Computed values

Pb$_{6}$CdTe$_{7}$ (I4/mmm, No. 139) was studied in r2SCAN-L, where its energy of formation equals -0.48 eV/atom.
Within r2SCAN+D3(BJ), Hf$_{2}$ZrSe$_{3}$Te$_{3}$ (P31m, No. 157) is found to have an energy of formation of -1.28 eV/atom.